tetragonal Al3As2Sb (space group No. 119), under 6 GPa pressure; r2SCAN; lattice constant a 4.034 Å; unit cell dimension c 17.08 Å; mass density 4.213 g/cm^3; average nearest-neighbor distance 2.446 Å; min. As–1NN distance 2.422 Å; longest center-to-vertex distance in the As coordination polyhedron 2.424 Å
tetragonal Ir2CoAl3 (space group No. 123); PBEsol; net magnetic moment μ 0.05 μ_B/atom
tetragonal AlGaSe5 (space group No. 82), under 1 GPa pressure; r2SCAN; relative volume change -3.840 %
monoclinic ordered Ta0.5Nb0.5V5 (space group No. 12); PBEsol+DMFT; computed band gap Eg 0.00 eV
K3Lu3Se4S2 (space group C2/m); HSE06; mean atomic volume 27.5 Å³/atom
monoclinic Y4O4IBr3 (space group No. 8); r2SCAN+D3(BJ); E_form -3.29 eV/atom
inverse perovskite Ca3SnO, (111) in-plane biaxial strain of -0.75%; CHGNet 0.3.0 (machine-learned potential); min. optical phonon freq. at Γ (imag. as negative) -196.7 cm⁻¹
InAl3Ga3P4Sb3 (space group Cm), +3% biaxial strain in the (001) plane, other dimensions held; HSE06 (remark: without LO-TO splitting); maximum zone-center phonon frequency (no LO-TO splitting) 393 cm⁻¹